DFT results

1. GaP (F-43m) at a substitutional O doping level of 3.9×10²⁰ cm⁻³ (P-site dopant fraction x = 1.56%), periodic array of neutral dopants, at the undoped r2SCAN lattice, no spin-orbit coupling: r2SCAN (remark: not checked against measurements) valence-band shift ΔE_v relative to the undoped crystal, aligned at the host cores -0.033 eV, unfolded spectral weight of the valence band maximum 96 %, O contribution to the valence band maximum 0.4 %, conduction-band shift ΔE_c relative to the undoped crystal, aligned at the host cores 0.028 eV, spectral weight retained by the conduction band edge 96 %, O character of the CBM 0.1 %
2. amorphous In-Ga-Zn-O (In:Ga:Zn = 1:4:1), Ga atom (bonded to 4 O at 1.79 to 1.89 Å), defect-free, quenched sample 5: r2SCAN with semicore states (remark: such values missed their lab check; a learned potential made the glass) quadrupole interaction constant C_Q of the ⁷¹Ga nucleus 17.1 MHz
3. antipolar orthorhombic (Pbca) HfO2 with Ce on 12.5% of the cation sites, clamped to the polar phase's (001) plane at 0% biaxial strain, in its own lowest orientation, one quasi-random Hf28Ce4O64 cell: r2SCAN+rVV10 (remark: not checked against measurements) energy relative to the polar orthorhombic Pca2_1 film -7.9 meV per formula unit
4. anatase TiO2, complex of O-site N and O-site N, charge +2, Ci but nearly C2h symmetry, local vibrational mode: the only one, mainly a stretch of N-N: HSE06 at r2SCAN's lattice (remark: its lab check passed, but had no case like this) harmonic frequency ω 1636 1/cm
5. bare Rh(111), ordered monolayer of the alkyne C14H26 (R-C≡CH → RCC* + ½ H2, R = dodecyl): r2SCAN+rVV10 on rev-vdW-DF2 geometries (remark: not checked against measurements; a small difference, which magnifies errors) differential reaction energy per molecule from 4.02 to 4.60 molecules/nm² (negative = favorable) -2.5 eV, differential reaction energy per molecule from 4.60 to 5.36 molecules/nm² (negative = favorable) -2.0 eV
6. a-Ga-Zn-O (cation ratio Ga:Zn = 2:1), Ga atom (bonded to 4 O; 3.59 Å from the defect) at an O vacancy holding one H (charge +1; as H on metal; the missing O was bonded to 2 Ga and 1 Zn; nearest metals Zn at 1.7 Å, Ga at 1.8 Å, Ga at 3.1 Å, Ga at 3.3 Å and Ga at 3.3 Å): HSE06 on r2SCAN geometries (remark: such values missed their lab check; a learned potential made the glass) quadrupole interaction constant C_Q of the ⁷¹Ga nucleus -14.5 MHz
7. O_i close to the Si(111)–SiO2 boundary, 0.6 Å into the Si from interface 1, bonded to 2 Si at charge 0, bonded to 2 Si at charge -2, Fermi level at the VBM of Si, against O2 molecules: r2SCAN (remark: one site in one model; its depth differs with its charge; not checked against measurements) formation energy of the defect with charge q = -2 0.27 eV
8. cubic OsAl (space group Pm-3m), Os-site vanadium, rich limits set by the pure elements or spontaneous vacancies, ignoring other compounds: optB86b-vdW on r2SCAN geometries (remark: not checked against measurements) V impurity formation energy in the Os-rich limit, referenced to bulk V 0.42 eV, V impurity formation energy in the Al-rich limit, referenced to bulk V -0.32 eV
9. Mg diffusion along the Al Σ5(001) twist GB (fcc): r2SCAN (remark: this method missed its lab check) ΔE for moving the solute from its most stable bulk Al site to the segregation site (negative = downhill) -0.24 eV
10. the aqueous cleavage of the Si-N bond of Si(CH3)3-NHSiH3 (a cluster model of SiCN) by H3PO4 with H3O⁺, 3 further explicit waters, etchant at 1 mol/L, its parts already together, direct path with no adduct: ωB97M-V/SMD//B3LYP-D4 (remark: this method missed its lab check; ωB97M-V's Si-N barriers are far below those from measured etch rates) gas-phase electronic energy component of the Gibbs free energy of activation at 25 °C 14.2 kJ mol⁻¹, continuum solvation contribution to ΔG‡ at 25 °C 14.2 kJ mol⁻¹, zero-point correction to the Gibbs free energy barrier at 25 °C -4.4 kJ mol⁻¹, thermal enthalpy contribution to the Gibbs free energy of activation at 25 °C -1.4 kJ mol⁻¹, entropic barrier −TΔS‡ at 25 °C 3.2 kJ mol⁻¹
11. NbB2 (space group P6/mmm), H trapped at a vacancy of Nb: r2SCAN (remark: not checked against measurements; the real crystal is probably full of vacancies, unlike this ideal one) log₁₀ c_v for 50% H trapping at 100 °C (c_v in vacancies per host atom) -16.0, log₁₀ c_v for 50% H trapping at 400 °C (c_v in vacancies per host atom) -9.4, log₁₀ c_v for 50% H trapping at 800 °C (c_v in vacancies per host atom) -6.3
12. bixbyite In2O3, In-site Rh, on the In site with 6 O neighbours at a mean 2.18 Å, net spin 2 μB at charge +2 and 1 μB at charge +1: HISS (remark: the carrier changes its orbital on the way; the host also self-traps holes; such barriers missed their lab check, and real ones can be far lower) nonradiative hole capture barrier in the Marcus approximation, charge state +1 before capture 0.03 eV
13. HI on Me-amd-precovered Ir(111) (2.5 Me-amd/nm²), 1.61 nm² cell, Me-amd: N,N'-dimethylacetamidinate: r2SCAN+rVV10//rev-vdW-DF2 (remark: the same calculation in rev-vdW-DF2 missed its lab check on clean surfaces; an adsorbed state may be short-lived; the clean surface's cell may differ in width; it binds differently on the clean surface) ΔΔE_ads vs. clean surface (positive = weaker binding) 0.19 eV
14. trigonal SnS2 (space group P-3m1), 1T polytype, in tension along [2-1-10], other stresses relaxed: rev-vdW-DF2 true axial stress σ_t under 15% tensile strain 9.05 GPa
15. monoclinic ZrO2, complex of the O self-interstitial and Zr-site Hf, charge -2: r2SCAN (remark: such values missed their lab check) initial-state chemical shift of the oxygen 1s binding energy for one atom 4.2 Å from the centre of the defect, referenced to the perfect lattice -0.58 eV, initial-state chemical shift of the oxygen 1s binding energy for one atom 5.4 Å from the centre of the defect, referenced to the perfect lattice -0.45 eV
16. reaction MoCp2* + H* → Mo(Cp)* + CpH* on Si-terminated Mo5Si3(110): r2SCAN+rVV10//rev-vdW-DF2 (remark: the same calculation in rev-vdW-DF2 missed its lab check; the saddle is only one stage's, and another may be higher; the barrier may be far too high, as the path may not begin at the reactant's lowest pose; DFT didn't follow the whole path; the saddle is mainly another motion than the bond's breaking) activation energy relative to the separately adsorbed reactants 2.20 eV